Simulation summary

Within r2SCAN+rVV10, the (10-13) Ca5Nb4O15 surface (P-3m1, #164) is found to have an ionization potential (IP) of 6.0 eV.